DFT results

CsCu3Co4Ge2O12 (P321) by r2SCAN+U => bulk modulus B_0 97 GPa
tetragonal TlInSe₂ by the study of doping limits (r2SCAN, against HSE06's band edges) => p-type doping limit above the VBM -0.46 eV, n-type doping limit (E_CBM − E_F) -0.09 eV
SrNiO₃ (Pnma) by HSE06 hybrid DFT => calculated band-gap energy 3.3 eV
RbNb₅O₁₃ (Pbcm) by r2SCAN meta-GGA => calculated band-gap energy 3.0 eV
AgAu₇(SeO₃)₈ (P1̄) by optB86b-vdW => volume per atom 16 A^3/atom
La₆Ac₂O₁₀NF (P2/m) by r2SCAN meta-GGA => elastic shear modulus 42 GPa, elastic modulus (E) 112 GPa
Nb₂Ni₅Cu(100) surface (Pmm2), slab: large by r2SCAN meta-GGA => hydrogen adsorption energy calculated with the r²SCAN functional -0.86 eV, nitrogen adsorption energy calculated with the r²SCAN functional -1.08 eV, r2SCAN-calculated ΔΔE_ads(H − N) 0.22 eV
Sn₂Ge₂O₇ (P1̄) by r2SCAN meta-GGA => ρ_calc 5.48 g/cm3, E_hull (compound itself excluded from the hull) 88 meV atom⁻¹, E_coh 4.78 eV atom⁻¹
Mg2ZnCrN4 (I-42m) by HSE06 hybrid DFT => calculated band-gap energy 1.9 eV
BaSr₃Ga₂Nb₂O₁₂ (Ibam) by r2SCAN meta-GGA => volume per atom 12 A^3/atom
NiB (P42/nmc), (112) surface by the study of adsorption in HSE06+D4 (starting from r2SCAN's structures) => HSE06+D4 adsorption energy of hydrogen -0.58 eV, ΔE_ads(CO) at the HSE06-D4 level -1.41 eV, E_ads(H) − E_ads(CO) (HSE06+D4) 0.84 eV
Tl2WO6 (P21/c) by r2SCAN meta-GGA (remark: no self-trapped carrier was found) => self-trapping energy E_ST for electrons 0.00 eV